Rb2Al2H3 (C2/m), gap: HSE06, wavelength: 589, thickness: 500 by r²SCAN with independent particles and HSE06's gap, where absorption reaches 1 per μm (remark: by direct transitions alone, 0.02 eV above the indirect gap) => threshold energy hν for an absorption coefficient of 1 per micron 1.04 eV
LaB2O4Cl (C2), gap: HSE06, wavelength: 589, thickness: 500 by r²SCAN with independent particles and HSE06's gap, where absorption reaches 1 per μm => threshold energy hν for an absorption coefficient of 1 per micron 6.69 eV
monoclinic Sc4I3Cl3 (Cm), gap: HSE06, wavelength: 589, thickness: 500 by r²SCAN+rVV10 with independent particles and HSE06's gap, where absorption reaches 1 per μm (remark: by direct transitions alone, 0.20 eV above the indirect gap) => threshold energy hν for an absorption coefficient of 1 per micron 1.06 eV
KNbSe2 (P63/mmc), gap: HSE06, wavelength: 589, thickness: 500 by r²SCAN+rVV10 with independent particles and HSE06's gap, where absorption reaches 1 per μm (remark: by direct transitions alone, 0.20 eV above the indirect gap) => threshold energy hν for an absorption coefficient of 1 per micron 1.43 eV
low-temperature NiMg2H4, gap: own, wavelength: 589, thickness: 500 by r²SCAN with independent particles and r²SCAN's gap, where absorption reaches 1 per μm (remark: by direct transitions alone, 0.29 eV above the indirect gap) => threshold energy hν for an absorption coefficient of 1 per micron 2.20 eV
LiBO2 (Pna21), gap: HSE06, wavelength: 589, thickness: 500 by r²SCAN with independent particles and HSE06's gap, where absorption reaches 1 per μm (remark: by direct transitions alone, 0.47 eV above the indirect gap) => threshold energy hν for an absorption coefficient of 1 per micron 10.51 eV
Cs2InAsCl6 (Fm-3m), gap: HSE06, wavelength: 589, thickness: 500 by r²SCAN+rVV10 with independent particles and HSE06's gap, where absorption reaches 1 per μm => threshold energy hν for an absorption coefficient of 1 per micron 0.58 eV
orthorhombic AuCsTe (Pmma), gap: HSE06, wavelength: 589, thickness: 500 by r²SCAN+rVV10 with independent particles and HSE06's gap, where absorption reaches 1 per μm => threshold energy hν for an absorption coefficient of 1 per micron 2.29 eV
monoclinic KNaAg2C2O6 (Cm), gap: HSE06, wavelength: 589, thickness: 500 by r²SCAN with independent particles and HSE06's gap, where absorption reaches 1 per μm (remark: by direct transitions alone, 0.07 eV above the indirect gap) => threshold energy hν for an absorption coefficient of 1 per micron 2.98 eV
Ba3Tm4O9 (R3), gap: HSE06, wavelength: 589, thickness: 500 by PBE with independent particles and HSE06's gap, where absorption reaches 1 per μm => threshold energy hν for an absorption coefficient of 1 per micron 5.30 eV
trigonal Nb2MnSr3O9 (P321), gap: HSE06, wavelength: 589, thickness: 500 by r²SCAN+U with independent particles and HSE06's gap, where absorption reaches 1 per μm (remark: by direct transitions alone, 0.35 eV above the indirect gap) => threshold energy hν for an absorption coefficient of 1 per micron 3.09 eV
KP4N7 (Pnma), gap: HSE06, wavelength: 589, thickness: 500 by r²SCAN with independent particles and HSE06's gap, where absorption reaches 1 per μm (remark: 0.30 eV above the gap) => threshold energy hν for an absorption coefficient of 1 per micron 5.67 eV